Computed values

compound; space group; theory; optical absorption per unit volume of a small spherical particle in water between 400 and 700 nm [μm²/μm³]; optical absorption per unit volume of a small spherical particle in water between 700 and 1350 nm [μm²/μm³]
Ca2Ga3Pt; No. 8; r²SCAN; 17; 5.3
Y3Ga8; C2/m; r²SCAN; 10; 4.1
CaIr2Ta2; No. 139; r²SCAN; 14; 7.8
Ti3PdC; Cmcm; r²SCAN; 17; 5.0
Zr2BS; P63/mmc; r²SCAN; 15; 7.1
Mn2NiPd5; No. 139; r²SCAN; 14; 5.9
MgTaTi2; No. 123; r²SCAN; 16; 5.0
Co6W7; No. 166; r²SCAN; 9.5; 2.9
As2Sc3Te; No. 139; r²SCAN; 11; 8.6
Cd2Mg6Pd; No. 189; r²SCAN; 8.7; 2.7
Ca4Zn2Ga; R-3m; r²SCAN; 37; 4.4
AgAuIn2Pd2Zr2; No. 115; r²SCAN; 15; 6.5
Pt12Si7Y2; No. 147; r²SCAN; 16; 5.0
BaAgSn3; I4mm; r²SCAN; 14; 4.4
Hf3Zr2In3; Pmmm; r²SCAN; 16; 5.2
Y5Ru4Pt; P4/mmm; r²SCAN; 20; 6.6
Pd5AuAs2; Immm; r²SCAN; 21; 4.8
Hf2Sc3Zr; No. 11; r²SCAN; 14; 5.7
Ba4CrNb3O12; No. 229; r2SCAN+U; 1.1; 18
Ca3NiZn; No. 12; r²SCAN; 32; 5.5
Al6Pd5; No. 71; r²SCAN; 29; 3.2
CuGa6Ni5; No. 65; r²SCAN; 20; 9.5
CaCuGaLa; No. 216; r²SCAN; 22; 7.2
AlB2-type yttrium diboride; -; r²SCAN; 15; 14